First-principles data

fcc-Cu(111) with post-deposition-annealed F, 7.9 atoms/nm² placed at random, sample-averaged (N = 2), 89 Å² surface area per cell
functional: r2SCAN
d_Cu-F (mean, added atom–substrate bonds): 2.02 angstrom